Simulation summary

hybrid DFT (HSE06) predicts that AlAsFe6N2 [I-42m] has a highest spin moment of any atom of 2.586 μB.